r²SCAN on HSE06 geometries gives the F-Hf pair (F(O)–Hf(La)) in hexagonal La2O3 in P-3m1, trigonal (charge -1, spin 1/2, on the O site with 6 La at a mean 2.73 Å, about C1 symmetry, nucleus: La with 7 O at 2.39 to 2.99 Å, 3.75 Å from the atom with the most spin) (remark: the cell is far too small for this state; the isotropic part lacks core polarization) a ¹³⁹La isotropic hyperfine coupling constant of 28.6 MHz and an anisotropic HF constant b of ¹³⁹La (defined by A∥ = a + 2b) of 8.73 MHz.